DFT results

Calculations on Mo(N(CH3)2)4* → Mo(CH3NCH2)(N(CH3)2)3* + H* on C-precovered Mo(110) (9.1 C/nm²) (surface cell area 1.75 nm²) with RPBE//rev-vdW-DF2 (remark: the surface itself rearranges; the layer rearranges into a lower form than its reference; the layer has a lower arrangement that the search missed; counts from the reactant's rearranged layer; may include a further rebuilding of the surface) yield an activation barrier for the back reaction starting from separately adsorbed products of 2.08 eV.
With LAK ΔSCF on r²SCAN geometries, we obtain for an In atom (with a share of the trapped electrons; neighbours O at 2.07, 2.19, 2.24 and 2.34 Å; nearest metal In at 2.98 Å; 3.42 Å from the defect) at an O vacancy holding one H (charge -1; as H on metal; the missing O was bonded to 2 In and 1 Zn; nearest metals Zn at 1.8 Å, In at 2.1 Å, In at 2.3 Å, In at 3.3 Å and In at 3.4 Å) in amorphous 2:1:3 indium-gallium-zinc oxide (remark: not checked against measurements; a learned potential made the glass; metals trap two of the electrons, and in HSE06 such forms are almost never as stable as charge +1; includes a lasting rearrangement of the glass; without the cell's charged background, about 0.2 eV higher per unit of positive charge) a XPS chemical shift ΔEb of the In 3d level relative to its mean in the defect-free film of -0.42 eV.
Calculations on an ordered monolayer of the phosphonic acid C12H27O3P (R-PO(OH)2 → RPO3H* + H*, R = dodecyl, H* on a surface anion) on (001) face of bare monoclinic HfO2 (grafting density 2.53 molecules/nm², 2 per simulation cell) with r²SCAN+rVV10 on rev-vdW-DF2 geometries (remark: this kind of calculation missed its lab check; such changes were mostly too negative; protons moved, so the layer isn't quite the equation's product; includes a rearrangement of the surface) yield a work function shift ΔΦ on coating (vacuum-level step, excluding band bending) of -2.03 eV.
Calculations on 2-atom Nb cluster on H-passivated Si(111) with one H per surface Si atom (lowest-energy structure found, surface reactions included) with r²SCAN+rVV10 (remark: it reacts with the surface, and a lower structure may well be missing) yield a shortest Nb-Nb internuclear distance in the cluster of 2.52 Å, a nearest-neighbour distance to surface H of 1.87 Å, a cluster net spin magnetic moment from Hirshfeld analysis of 0.1 Bohr magnetons and a binding energy of the cluster to the surface, relative to the free cluster in the same frozen geometry (positive if bound) of 6.14 eV.
Calculations on a Ga atom (bonded to 4 O at 1.83 to 1.88 Å) (the higher in coupling of 2 such) in amorphous 1:3:2 indium-gallium-zinc oxide (quenched, defect-free, sample ID 1) with r²SCAN with semicore states (remark: such values missed their lab check; a learned potential made the glass) yield a quadrupole interaction constant C_Q of the ⁷¹Ga nucleus of -16.3 MHz.
Calculations on interstitial H near the interface of Al2O3 on As-terminated In0.5Ga0.5As(001) (1.6 Å into In0.5Ga0.5As, measured from its bottom As-terminated (001) boundary with Al2O3 (interface 2), bonds to As: 1 at q = +1, 1 at q = -1) with HSE06 (remark: one site in one model; one charge is only metastable; its depth differs with its charge; this method missed its lab check; includes rebonding) yield a ΔQ = (Σ mi ΔR_i²)^½ between charge states +1 and -1 of 14.9 amu^½ Å.
Calculations on a Zn atom (neighbours O at 1.92, 1.97, 2.00 and 2.00 Å; nearest metal Zn at 3.17 Å; 3.14 Å from the defect) at an O vacancy holding one H (charge 0; as H on metal; the missing O was bonded to 2 In and 1 Ga; nearest metals Ga at 1.8 Å, In at 2.0 Å, In at 3.0 Å, Zn at 3.1 Å and In at 3.8 Å) in reduced-density amorphous InGaZnO4 (ρ = 4.75 g cm⁻³) with HSE06 on r²SCAN geometries (remark: not checked against measurements; a learned potential made the glass; the isotropic part lacks core polarization; this form is never the stable one in HSE06) yield an A_iso(⁶⁷Zn) of 6.7 MHz, a ⁶⁷Zn hyperfine coupling Axx (smallest-magnitude principal value) of 5.7 MHz, a principal ⁶⁷Zn HFCC (middle in magnitude) of 6.4 MHz and a largest-magnitude principal value of the ⁶⁷Zn hyperfine tensor of 8.1 MHz.
Calculations on I⁺ fragment ion production via e⁻ + SiFI → SiF + I⁺ + 2e⁻ in the gas phase with r²SCAN-D4//ωB97X-D3(BJ) (remark: not checked against measurements) yield an Eth (thermochemical, 0 K) of 13.52 eV.
Calculations on P substituting for Al at the Σ5 (310)[001] symmetric tilt grain boundary in CsCl-type RuAl (one solute atom per 0.84 nm²) with RPBE (remark: not checked against measurements) yield an E_seg at the most stable segregation site, relative to a substitutional site in bulk RuAl (negative if bound) of -0.59 eV.
With a collision-limit estimate on ωB97M(2)//PBE0-D3(BJ), we obtain for the gas-phase reaction AlEt3(NHMe2) → AlEt3 + HNMe2 (remark: not checked against measurements) a log10 of an upper bound on the high-pressure rate constant in s⁻¹ at 200 °C of 6.2, a log10 of an upper bound on the high-pressure rate constant in s⁻¹ at 300 °C of 8.4 and a log10 of an upper bound on the high-pressure rate constant in s⁻¹ at 400 °C of 9.9.
Calculations on the gas-phase dissociation InH2Me → InHMe + H with r²SCAN-D4//ωB97X-D3(BJ) (remark: not checked against measurements) yield a bond dissociation energy (BDE) at 0 K of 2.91 eV.
Calculations on the reaction SiClBrI2(g) → SiClBrI(g) + I(g) with ωB97M-V//ωB97X-D3(BJ) (remark: not checked against measurements) yield a bond dissociation energy (BDE) at 0 K of 2.92 eV.